Ti substituting for one Al atom at a depth of 4.9 Å in Al/Sc-terminated Al3Sc(111) by BEEF-vdW on rescaled rev-vdW-DF2 geometries (remark: the same calculation in rev-vdW-DF2 missed its lab check on pure metals) => substitutional formation energy E_form (Ti supplied by solid titanium, Al removed to solid aluminum) 0.84 eV
HfF4(100) facet, reaction HfH2* + F* + SiH4(g) → HfH3* + SiH3F(g) at a top Hf atom (originally bonded to 6 F), 1.52 nm² cell by RPBE//r2SCAN+rVV10 (remark: not checked against measurements) => ΔE_rxn for the ligand-uptake step 0.82 eV
gas-phase reaction TiF(OMe)3 → TiF(OMe)2 + OMe by a collision-limit estimate on CCSD(T)//PBE0-D3(BJ) (remark: not checked against measurements) => log10 of the upper-bound first-order rate constant (s⁻¹) in the high-pressure limit at 200 °C -24.6, log10 of the upper-bound first-order rate constant (s⁻¹) in the high-pressure limit at 300 °C -16.8, log10 of the upper-bound first-order rate constant (s⁻¹) in the high-pressure limit at 400 °C -11.3
amorphous In-Ga-Zn oxide (In:Ga:Zn = 2:1:1), O atom (bonded to 1 In, 1 Ga and 1 Zn; 2.59 Å from the defect) at interstitial H (charge -1; as H on metal; nearest metals Ga at 1.8 Å, In at 2.0 Å, Zn at 2.5 Å, In at 3.1 Å and Ga at 3.2 Å) by LAK on r2SCAN geometries (remark: such values missed their lab check; a learned potential made the glass; usually not the lowest form at this charge) => ¹⁷O QCC (C_Q) 3.95 MHz
the aqueous cleavage of the Ge-O bond of Ge(OH)3-OGe(OH)3 (a cluster model of GeO2) by HBr, 3 further explicit waters, etchant at 1 mol/L, its parts already together, associative path by ωB97M-V/SMD//B3LYP-D4 (remark: this method missed its lab check) => maximum Gibbs energy rise from the reactants or any minimum to a later transition state at 25 °C 35.6 kJ mol⁻¹, per-bond log10 TST rate (rate in s⁻¹) for 1 M preassociated etchant at T = 25 °C 6.6
hydrogen interstitial (H_i) in a-In-Ga-Zn-O with In:Ga:Zn = 2:1:2, mean over samples by HISS + transition-state theory with r2SCAN prefactors (remark: a learned potential made the glass; the activation energy is too high, to judge by measurements) => log10 of the defect diffusion coefficient in cm²/s for charge state +1 at 100 °C -19.8, log10 of the defect diffusion coefficient in cm²/s for charge state +1 at 200 °C -15.8, log10 of the defect diffusion coefficient in cm²/s for charge state +1 at 300 °C -13.3, log10 of the defect diffusion coefficient in cm²/s for charge state +1 at 400 °C -11.5
In-Ga-Zn oxide (amorphous, 10:1:1 metal atomic ratio), O atom (bonded to 3 In and 1 Zn; 2.50 Å from the defect) at interstitial H (charge +1; as a hydroxyl; nearest metals In at 2.5 Å, In at 2.6 Å, In at 2.6 Å, In at 2.9 Å and In at 3.1 Å) by r²SCAN (remark: not checked against measurements; a learned potential made the glass; without the cell's charged background, about 0.2 eV higher per unit of positive charge; with the core hole its sign may differ) => initial-state O 1s core-level shift (CLS) from the mean O binding energy in the defect-free film 0.04 eV, initial-state contribution to the O 1s binding energy shift, referenced to the same atom with no defect present -0.45 eV
gas-phase reaction SiCl(OiPr)3 → Si(OiPr)3 + Cl by r2SCAN-D4//PBE0-D3(BJ) => bond strength as the dissociation enthalpy at T = 298 K 494.6 kJ mol⁻¹
O3 adsorbed on hydroxylated wurtzite ZnO(0001), with 5.6 bridging OH per nm², coverage 0.92 per nm², intact by rev-vdW-DF2//r2SCAN+rVV10 (remark: not checked against measurements; the gap nearly closes, so it's sensitive to the cell and method; the slab has an unscreened polarization field; a bond of the surface opens) => adsorption energy, negative when adsorption is favourable -1.18 eV
gas-phase reaction BMe2I → BMeI + Me by PBE0-D3(BJ) => r(B-C), leaving ligand, reactant geometry 1.554 Å, Wiberg-Mayer bond order to the leaving group (total) 1.06, relaxed force constant of the bond that breaks 382 N/m, Bader charge of the leaving ligand in the reactant -0.65 e, electronic dissociation energy to unrelaxed fragments 486 kJ mol⁻¹
In-Ga-Zn oxide (amorphous, 1:1:2 metal atomic ratio), Ga atom (neighbours O at 1.82, 1.82, 1.83 and 1.90 Å; nearest metal In at 2.90 Å), defect-free, quenched sample 4 by r²SCAN (remark: not checked against measurements; a learned potential made the glass) => initial-state Ga 1s core-level shift (CLS) from the mean Ga binding energy in the defect-free film -0.36 eV
monoclinic HfO2 (space group P21/c), N on O's site next to interstitial Li, in its lowest form at each charge by HSE (remark: the pair may not be bound; the supercell may bias an open shell's anisotropy; not checked against measurements) => strain derivative of the defect formation energy, dE_f/dε, for biaxial tension in the (001) plane, q = +3, EF at the VBM -66 meV/%, formation energy change per unit tensile strain under [100] uniaxial stress, q = +3, EF at the valence band maximum 16 meV/%
amorphous In-Ga-Zn oxide (In:Ga:Zn = 3:1:2), In atom (bonded to 5 O at 2.07 to 2.26 Å), defect-free, quenched sample 4 by r2SCAN with semicore states (remark: such values missed their lab check, which had only other elements; a learned potential made the glass) => ¹¹⁵In NQCC (C_Q) 368 MHz
amorphous SiO2 slab bearing 4.1 OH per square nanometer of surface, band of the bend of OH bonded to Si (the highest in wavenumber of 3 such; one mode per cell) at the reacting site before the step O-H* + SiMe3Cl → O-SiMe3* + HCl, 1.5 nm² cell by rev-vdW-DF2 (remark: not checked against measurements; one small patch, and a learned potential made the glass) => per-cell infrared absorption intensity for light polarized normal to the surface 12 km/mol
I2(ads) on CoSi2(111) with Si termination by r2SCAN+rVV10//rev-vdW-DF2 (remark: the same calculation in rev-vdW-DF2 missed its lab check; some starts fell apart, so it may be short-lived) => surface binding energy of the adsorbate, Eb (negative if bound) -1.20 eV, formation energy w.r.t. HI(g) + H2(g) -1.11 eV
clean (0001) facet of Ru, reaction Ru(tmm)(CO)3 → C7H5O3Ru* + H* (by C-H scission; Ru(tmm)(CO)3 = tricarbonyl(trimethylenemethane)ruthenium) at a full inhibitor layer of trimethylamine (bound by NMe3 → C3H8N* + ½ H2; 3.2 per nm²), less one molecule per cell,, 1.57 nm² cell by optB88-vdW//r2SCAN+rVV10 (remark: not checked against measurements; other bonds change too; the top may be a constrained point on the way into the layer) => transition-state energy relative to the separated reactants -0.54 eV, change in transition-state energy due to the inhibitor (inhibited − uninhibited, most favorable site on each) 2.19 eV